Simulation summary

DFT-HSE06 predicts that the calcium–iron complex (CaGa–FeGa) in beta-Ga2O3 (#12) (+1 charge state, spin-3/2, at Ga sites with 6 and 6 O neighbors at average distances of 2.00 and 2.00 Å respectively, near-C1 symmetry) (remark: the ground state is unsure) has a combined contribution of all calcium atoms to the net spin magnetisation of 0.00 electrons, a combined contribution of all iron atoms to the net spin magnetisation of 2.81 electrons, a combined contribution of all gallium atoms to the net spin magnetisation of 0.03 electrons and a combined contribution of all oxygen atoms to the net spin magnetisation of 0.16 electrons. r2SCAN on HSE06 geometries gives a calcium dopant on an yttrium site (CaY) in cubic Y2O3 (#206) (0 charge state, spin-1/2, at the Y site with 6 O neighbors at an average distance of 2.28 Å, near-C1 symmetry) (remark: a lower, rearranged state exists) a combined contribution of all calcium atoms to the net spin magnetisation of 0.00 electrons, a combined contribution of all oxygen atoms to the net spin magnetisation of 1.03 electrons and a combined contribution of all yttrium atoms to the net spin magnetisation of -0.03 electrons.